With optB88-vdW//rev-vdW-DF2, we obtain for the reaction Al(C2H5)F* → AlF* + C2H5* on Al/Ir-terminated IrAl(110) (remark: the same calculation in rev-vdW-DF2 missed its lab check) a barrier height from the adsorbed reactant to the transition state of 0.86 eV.

With r2SCAN with HSE06 band edges + a polaron self-interaction correction, we obtain for a C substitutional on Zr in ferroelectric orthorhombic zirconia (remark: the host's gap may be too narrow; the carriers probably lie mostly on the host's atoms) a (+1/0) CTL above the VBM of 0.94 eV and a (+1/0) CTL below the CBM of 4.56 eV.

With PBEsol + Landauer transport, we obtain for Co at the Σ11 (113)[1-10] symmetric tilt grain boundary in fcc Ir (substituting for Ir, 2.72 solute atoms per nm²) (remark: the same calculation in r2SCAN missed its lab check on pure metals' clean boundaries; the functionals differ widely on the added resistance; what a magnetic solute adds depends strongly on the functional; may not be converged) a RA_doped − RA_clean of 0.050 fΩ m², an AR of 0.329 fΩ m², an average reflection probability R of 40.3 % and a Landauer conductance per unit area of 1.224 ×10¹⁵ S/m².

Calculations on Sc-substituted wurtzite AlN (41.7% cation-site substitution) ((0001) film, equibiaxial strain -1%, one SQS realization, cell contents Al28Sc20N48) with r2SCAN+rVV10 (remark: this method missed its lab check) yield an ε_∞ perpendicular to c of 5.12 and an electronic contribution-only relative permittivity ε_∞,33, 3 ∥ c of 5.37.

With LAK on r2SCAN geometries, we obtain for a Ga atom (bonded to 5 O at 1.83 to 2.18 Å) in amorphous In-Ga oxide (In:Ga = 1:1) (defect-free, quenched sample 3) (remark: such values missed their lab check; a learned potential made the glass) a ⁷¹Ga quadrupole coupling constant (C_Q) of 15.9 MHz.

Calculations on aqueous [Hf(C2H4NO2)2(OH)2(H2O)] (pentagonal bipyramidal, singlet, ligand bound by 2 amine N and 2 carboxyl O; ligand, in any protonation state: glycinate) with ωB97M-V/SMD//B3LYP-D4 with 12 explicit outer waters yield an intrinsic atomic orbital charge summed over the explicit outer waters of -0.12 e.

With rev-vdW-DF2//r2SCAN+rVV10, we obtain for AlMe3 adsorbed on fluorinated anatase TiO2(001), with 4.7 terminal F per nm² (coverage 0.78 per nm², intact) (remark: not checked against measurements; the real surface's reconstruction is left out; at best metastable, as a reacted form is lower in r2SCAN+rVV10) an E_ads (vs. ½ Al2Me6) of -0.67 eV.

With RPBE//r2SCAN+rVV10, we obtain for hydroxyl-terminated monoclinic-phase HfO2(-111) carrying 2.3 singly coordinated and 2.3 bridging OH groups per nm², after 1.5 OH groups per nm² were each replaced by one Cl (surface unit cell of 1.31 nm²) a vacuum level shift relative to the unmodified surface, referenced to the electrostatic potential deep in the slab of 0.11 eV.

With r2SCAN+rVV10//rev-vdW-DF2, we obtain for the surface step cyclo[CH2CH2CH2CH2CH2CH]* → cyclo[CH2CH2CH2CH2CHCH]* + H* on the Si-terminated C54-TiSi2(111) surface (remark: the same calculation in rev-vdW-DF2 missed its lab check) a barrier height from the adsorbed reactant to the transition state of 1.49 eV.

With r2SCAN, we obtain for wurtzite AlN alloyed with Zn and Si at 8.33% and 8.33% of the cation sites, respectively ((0001) film, -2% biaxial strain, Al40Zn4Si4N48 SQS cell, homogeneous polarization switching via the h-BN-like structure) (remark: not checked against measurements) a switching barrier E_b of 610.5 meV per formula unit, an E_reversed − E_initial (dopants fixed in place) of 0.8 meV per formula unit and a ½ΔP on switching, c-axis component of 145.6 μC/cm².

With B2GP-PLYP-D3(BJ)//ωB97X-D3(BJ), we obtain for the gas-phase ion-pair formation e⁻ + Al(iBu)2 → Al(iBu)⁺ + iBu⁻ + e⁻ (remark: not checked against measurements) a thermochemical threshold at 0 K of 8.92 eV.

With HSE06, we obtain for interstitial P in zinc-blende GaAs [F-43m] (remark: a lower state may be missing; spin-orbit coupling matters here, and is left out; a charge may not be stable; this method missed its lab check) a (+1/0) CTL above the VBM of 0.94 eV, a (+1/0) CTL below the CBM of 0.42 eV, a (0/-1) CTL above the VBM of 0.99 eV and a (0/-1) CTL below the CBM of 0.36 eV.

With CCSD(T)//ωB97X-D3(BJ), we obtain for the gas-phase dissociative electron attachment e⁻ + AlCl2(SMe) → AlCl2⁻ + SMe (remark: not checked against measurements) a thermochemical threshold at 0 K of 1.47 eV.

Calculations on oxygen vacancy (V_O) close to the interface between amorphous HfO2 and amorphous In3GaZn2O8 (6.0 Å into the amorphous HfO2 from interface 2, total charge +1, reaction: H in the O vacancy → the vacancy + H on a nearby anion) with HSE06 (remark: one path at one site in one model; may include a change elsewhere in the stack; not checked against measurements) yield an activation energy of the forward reaction of 2.85 eV.

With a collision-limit estimate on ωB97M(2)//PBE0-D3(BJ) with Lindemann falloff, we obtain for the gas-phase reaction CH3NHCH2CH2N(CH3)CH3 → CH3N(CH2)CH3 + CH3NHCH2 (remark: not checked against measurements) an upper-limit log10 k (k in s⁻¹) at 300 °C with 100 Pa of N2 as bath gas of -7.1.

With HSE06, we obtain for interstitial H near the interface of SiO2 on Si(001) (model 2) (0.1 Å into the Si from interface 2, bonded to 2 Si at charge +1, bonded to 1 Si at charge -1) (remark: one site in one model) a total spin magnetic moment (q = +1) of 0.00 Bohr magnetons, a shortest interatomic distance from the H atom to a bonded neighbour, Si, charge state +1 of 1.647 Å and an IAO charge on the hydrogen atom (q = +1) of -0.19 e.

With r2SCAN with semicore states, we obtain for an O atom (bonded to 2 In, 1 Ga and 1 Zn at 1.83 to 2.55 Å) in amorphous In-Ga-Zn-O (In:Ga:Zn = 1:1:4) (quenched sample no. 3, free of defects) (remark: such values missed their lab check; a learned potential made the glass) an oxygen-17 quadrupolar coupling C_Q of 3.20 MHz.

With RPBE//r2SCAN+rVV10, we obtain for the etch step (*Si)SiF3 + HF(g) + H2O(g) → *SiH + H2O(g) + SiF4(g) (HF breaking the last Si-Si back bond, with H2O as the proton's relay; once the site has reacted with 2 HF) on (2×1)-reconstructed Si0.5Ge0.5(100) surface with each dimer atom terminated by one hydrogen atom (at the Si initially coordinated to three F (1.58, 1.59, 1.59 Å) and one Si (2.33 Å), cleavage of its 2.33 Å bond, 1.22 nm² surface cell) (remark: r2SCAN+rVV10 missed its lab check on barriers; a higher saddle may lie on the way; one random arrangement of the alloy; the saddle covers only a later part of the step) an E(TS) − E(adsorbed reactants) of 1.95 eV and an E_TS (relative to separated reactants) of 1.62 eV.

With r2SCAN, we obtain for an O atom (bonded to 2 In and 2 Zn; 3.48 Å from the defect) at interstitial H (charge -1; as a hydroxyl; nearest metals In at 2.7 Å, In at 2.7 Å, In at 2.9 Å, In at 3.1 Å and Zn at 3.1 Å) in amorphous In-Zn oxide (In:Zn = 1:1) (remark: not checked against measurements; a learned potential made the glass; it may ionize in a larger cell; metals trap two of the electrons, and in HSE06 such forms are almost never as stable as charge +1; includes a lasting rearrangement of the glass; without the cell's charged background, about 0.2 eV higher per unit of positive charge; with the core hole its sign may differ) an initial-state O 1s core-level binding energy shift relative to the O average in the defect-free film of 0.06 eV and an O 1s binding energy shift in the initial-state approximation, relative to the same atom without the defect of -0.17 eV.

Calculations on an ordered monolayer of the thiol C11H24OS (R-SH → RS* + ½ H2, R = 11-hydroxyundecyl) on clean Cu(111) (4.55 molecules/nm², 1 per cell) with BEEF-vdW on rev-vdW-DF2 geometries (remark: not checked against measurements; without the metal adatoms that real thiolates bind) yield an average reaction energy per adsorbate (uncoated surface and gas as reference, negative = favourable) of -1.48 eV.

Calculations on the gas-phase dissociation AlHPh → AlPh + H with B2GP-PLYP-D3(BJ)//ωB97X-D3(BJ) (remark: not checked against measurements) yield an energy required to break the bond at T = 0 K of 1.93 eV.

With ωB97M-V/SMD//B3LYP-D4 with no outer waters, we obtain for [InCl2(OH)(H2O)3](aq) (octahedral, S = 0) an E(HOMO) of -10.148 eV, an energy of the lowest unoccupied molecular orbital (which may be diffuse) of 0.130 eV, a solvation free energy (continuum model) of -194.2 kJ/mol and an electric dipole moment (μ) of 15.47 D.

With r2SCAN, we obtain for interstitial O near the interface of amorphous HfO2 on amorphous InGaZn4O7 (1.2 Å into the amorphous HfO2 from interface 1, bonded to 2 O at charge +2, bonded to 2 Hf + 1 Zn at charge -2) (remark: one site in one model; shallow levels aren't counted; includes a wider rearrangement of the stack; the defect moves or rebonds away from this site; its depth differs with its charge) a stable defect charge at E_F − E_V = 0, with E_V that of a-InGaZn4O7 of 2 e and an equilibrium defect charge in the n-type limit, E_F = E_C of amorphous InGaZn4O7 of -2 e.

With RPBE on rescaled r2SCAN geometries, we obtain for cleavage through a sheet of La on Al sites in the (111) plane of Al [Fm-3m] (3.63 La per nm² or 1 per 4 primitive cells of the plane, neutral cell, cut between atomic planes 2.30 Å apart) (remark: the same calculation in r2SCAN missed its lab check; the guests by themselves already part the crystal) a change in relaxed work of separation per La atom (bulk-to-surface segregation energy, negative if embrittling) of -1.20 eV and a relative change in relaxed W_sep vs. the pure crystal of -44.4 %.